Simulation summary

intermetallic Hf2Nb2Zn in I4/mmm, (110) slab, 9.4 Å thick film; PBEsol; vacuum work function: 4.5 eV
iron palladium platinum telluride (Fe2PdPtTe8) in C2/m; TM (remark: doubtful: it includes the strain energy of another functional's geometry); formation enthalpy: -0.2 eV atom⁻¹
intermetallic Au2CuIn2Sn in P-4m2, substitutional Zn impurity at the Cu site, 1 in every 4 substituted; PBEsol; average DOS within approximately ±0.4 eV of the Fermi level: 0.357 states/eV per atom
Tl3SCl in C2/m, Pb substituting for Tl (next to 3 S), 1 in 18; HSE06; calculated max. energy gap near E_F: 0.502 eV; calculated E_LUMO − E_HOMO: 0.000 eV
lutetium zirconium oxide (Lu4Zr3O12) in P-1, substitutional Hf impurity at the Zr site (site 2 of 2), 1 in every 6 substituted; RS-DDH; calculated max. energy gap near E_F: 6.505 eV; calculated E_LUMO − E_HOMO: 6.505 eV
CaMn2Bi2 in P21/m, (010) surface, 8.1 Å film; HSE06 (remark: not the ground state; doubtful: it includes the strain energy of another functional's geometry); surface energy: 0.7 J/m2
zinc zirconium germanide (Zn2ZrGe2) in Cmcm; PET-OMAD-S (machine-learned potential); average volume per atom: 16 Å^3/atom
Zr3S3Se2Te in P3m1, Sc substituting for Zr (next to 6 S), 1 in 12; r2SCAN+rVV10; ΔE_sub: 0.2 eV
Y5Ir4Ni in P4/mmm, (101) surface, 9.8 Å film; BEEF-vdW; average DOS within approximately ±0.2 eV of the Fermi level: 0.658 states/eV per atom
intermetallic BaLa3Ag4 in P4/mmm, substitutional Mg impurity at the Ag site, 1 in every 16 substituted; PBEsol; average DOS within approximately ±0.4 eV of the Fermi level: 0.996 states/eV per atom
BaSe2O5 in C2/c, sheet, 1 layer; TASK; valence band maximum below the vacuum level: 6.5 eV
intermetallic Ir2CoAl4 in R-3m, (0001) slab, 6.6 Å thick film; HISS+SOC; average DOS within approximately ±0.2 eV of the Fermi level: 0.361 states/eV per atom
technetium platinum oxide (TcPtO4) in P21/c; r2SCAN; average bond length from Pt to its 6 closest atoms: 2.032 Å
lutetium indium arsenide (LuIn17As18) in R3m; PBEsol; calculated E_LUMO − E_HOMO: 0.000 eV
In2Zn3Ge3N8 in Pm, neutral N vacancy (site 2 of 8), 32 atoms per supercell; LDA (remark: doubtful); total spin magnetic moment of the cell: 0.176 μB; max. atomic spin moment m_s: 0.036 μB
barium magnesium zinc germanide (Ba4MgZn3Ge4) in Imm2; HSEsol; calculated electronic band gap: 0.0 eV